{"compound": "SrxBa1−xO2 (x = 0.114)", "space_group": "I4/mmm", "system": "randomly substituted solid solution", "method": "r2SCAN", "mean first-shell distance R for Sr–O pairs [Å]": 2.68, "mean first-shell distance R for Ba–O pairs [Å]": 2.77}
{"compound": "triclinic antimony(III) sulfide (Sb2S3)", "space_group": "P-1", "system": "sulfur monovacancy (V_S), 2i site, fractional coordinates 0.28, 0.43, 0.61, growth regime where this defect forms most readily", "method": "r2SCAN+rVV10 with HSE06 band edges", "remark": "further charges may be stable; From another starting structure this defect rearranged the whole cell, so a lower form exists, its energies are upper limits, and its levels may be wrong", "defect formation enthalpy with the Fermi energy at midgap [eV]": 0.68}
{"compound": "monoclinic ZrO2", "space_group": "P21/c", "system": "La on Zr's site next to Mg on Zr's site", "method": "HSE06", "remark": "the host may rearrange around La_Zr–Mg_Zr(-1)", "(-/3-) defect level above the top of the valence band [eV]": 1.84, "(-/3-) defect level below the bottom of the conduction band [eV]": 3.36}
{"compound": "gallium(III) arsenide (GaAs)", "system": "antisite arsenic on the gallium sublattice (As_Ga), at the chemical potential limit most favorable to the defect", "method": "r2SCAN with HSE06 band edges", "formation energy (charge +2, Fermi level at VBM) [eV]": 0.53, "formation energy (charge +1, Fermi level at VBM) [eV]": 0.83, "formation energy (charge 0, Fermi level at VBM) [eV]": 1.56, "formation energy (charge -1, Fermi level at VBM) [eV]": 3.21, "formation energy (charge -2, Fermi level at VBM) [eV]": 5.17}
{"compound": "triclinic sodium manganese pyrophosphate (Na2MnP2O7)", "space_group": "P-1", "method": "r2SCAN+U", "formation energy per atom [eV/atom]": -2.49}
{"compound": "perovskite calcium zirconium sulfide", "space_group": "Pnma", "system": "calcium monovacancy (V_Ca), at the chemical potential limit most favorable to the defect", "method": "r2SCAN with HSE06 band edges", "remark": "further charges may be stable", "formation energy (charge +4, Fermi level at VBM) [eV]": 0.22, "formation energy (charge +2, Fermi level at VBM) [eV]": 0.63, "formation energy (charge 0, Fermi level at VBM) [eV]": 2.19, "formation energy (charge -1, Fermi level at VBM) [eV]": 3.26, "formation energy (charge -2, Fermi level at VBM) [eV]": 3.56}
{"compound": "monoclinic ZrSe2S(100) surface", "space_group": "P2_1/m", "system": "Se termination above S", "method": "r2SCAN+rVV10", "surface energy γ [J m⁻²]": 0.36}
{"compound": "β-gallia", "system": "interstitial hydrogen diffusion, q=+1", "method": "r2SCAN", "remark": "this method missed its lab check", "migration energy E_m parallel to [0 1 0] [eV]": 0.34}
{"compound": "α-quartz silicon dioxide", "space_group": "P3_221", "system": "magnesium-hydrogen pair (Mg_Si–H_i)", "method": "HSE06", "remark": "the host may rearrange around Mg_Si–H_i(+2)", "magnetic moment (q = +2) [μ_B]": 1}
{"compound": "beta-magnesium sulphate", "system": "carbon incorporated on the oxygen sublattice (C_O), 8d site (0.12, 0.07, 0.34)", "method": "r2SCAN with HSE06 band edges", "photoluminescence linewidth at room temperature for recombination of a conduction-band electron with the defect in charge state +1 [eV]": 0.91}
{"compound": "double perovskite Ca2FeOsO6(10-1) surface", "space_group": "P2_1/c", "system": "a half-occupied layer of O termination above a half-occupied layer of O, O, Ca2FeOs, O, 2 O, 2 O and O", "method": "r2SCAN+U", "unoccupied surface-state depth (E_c − E_ss) [eV]": 0.44, "directionally averaged tensile surface stress [N/m]": 0.5}
{"compound": "orthorhombic PbIn2S4(101) surface", "space_group": "Pnma", "system": "S termination above In, from the bulk band edges", "method": "r2SCAN", "E_vac − E_VBM [eV]": 6.84}
{"compound": "orthorhombic dichromium carbide (Cr2C)", "space_group": "Pnnm", "system": "(101) slab, Cr termination above C", "method": "r2SCAN", "work function φ [eV]": 4.20}
{"compound": "M-type LuTaO4", "space_group": "C2/c", "system": "(11-1) surface, ending in O over Lu, from the bulk band edges", "method": "r2SCAN", "electron affinity [eV]": 1.25}
{"compound": "trigonal LaYPd2Ga2", "space_group": "P-3m1", "system": "neutral yttrium monovacancy (V_Y), under yttrium-rich conditions", "method": "r2SCAN", "defect formation enthalpy ΔH_f [eV]": 3.02}
{"compound": "SrCa5S6", "space_group": "C2/m", "system": "Li on Ca's site, site 4g at 0 0.33 0", "method": "r2SCAN with HSE06 band edges", "(0/-) defect level above the top of the valence band [eV]": 0.46, "(0/-) defect level below the bottom of the conduction band [eV]": 2.96}
{"compound": "orthorhombic beryllium silicon nitride", "space_group": "Pna2_1", "system": "antisite beryllium on the silicon sublattice (Be_Si), at the chemical potential limit most favorable to the defect", "method": "r2SCAN with HSE06 band edges", "defect formation enthalpy with the Fermi energy at midgap [eV]": 1.09}
{"compound": "orthorhombic YNiGa2(001) surface", "space_group": "Cmcm", "system": "Ga termination above YNi", "method": "r2SCAN", "perpendicular relaxation of the outermost gallium atoms away from the slab's central plane [Å]": -0.15}
{"compound": "monoclinic IGZO (InGaZnO4)", "space_group": "P2/m", "system": "aluminum-vacancy pair (Al_Zn–V_Zn), ordered alloy phase", "method": "HSE06", "remark": "the host may rearrange around v_Zn(0)", "binding energy (neutral pair from neutral constituents, isolated defects minus complex) [eV]": 2.39}
{"compound": "wurtzite aluminum antimonide", "system": "magnesium incorporated on the aluminum sublattice (Mg_Al)", "method": "DD-RSH-CAM", "(0/-) defect level above the top of the valence band [eV]": 0.05, "(0/-) defect level below the bottom of the conduction band [eV]": 1.64}
{"compound": "aluminum nitride (AlN)", "system": "beryllium-lithium pair (Be_Al–Li_Al)", "method": "HSE06", "(+/0) defect level above the top of the valence band [eV]": 0.43, "(+/0) defect level below the bottom of the conduction band [eV]": 5.17, "(0/-) defect level above the top of the valence band [eV]": 0.95, "(0/-) defect level below the bottom of the conduction band [eV]": 4.65, "(-/2-) defect level above the top of the valence band [eV]": 1.59, "(-/2-) defect level below the bottom of the conduction band [eV]": 4.01}
{"compound": "tetragonal In2AlSb3", "space_group": "I-4m2", "system": "self-trapped electron polaron", "method": "r2SCAN+rVV10", "remark": "no self-trapped carrier was found", "trapping energy E_trap [eV]": 0.00}
{"compound": "tetragonal Ga2GeSe(101) surface", "space_group": "I-42d", "system": "a half-occupied layer of Ga termination above Se", "method": "r2SCAN", "surface energy γ [J m⁻²]": 0.78}
{"compound": "hexagonal Ca2CuZn2P3", "space_group": "P6_3/mmc", "system": "carbon incorporated on the phosphorus sublattice (C_P), 4f (1/3, 2/3, z) with z = 0.07, growth limit where the defect's ΔH_f is lowest", "method": "r2SCAN with HSE06 band edges", "defect formation enthalpy with the Fermi energy at midgap [eV]": 1.60}